DFT results

- monoclinic Y6SnP2S3 (#12): DFT (r2SCAN) electrons per atom (filled shells, Y 4d) 2.0, electrons per atom (filled shells, Sn 5s) 1.3, band centre from the Fermi level (filled shells, Sn 5s) -7.53 eV, electrons per atom (filled shells, Sn 5p) 3.1, band centre from the Fermi level (filled shells, Sn 5p) -1.80 eV, electrons per atom (filled shells, P 3p) 4.0
- tetragonal Sr2CaAg3Bi4 (#115): r2SCAN+rVV10 interband ε2 (3 eV) 14, interband ε2 (5 eV) 5.4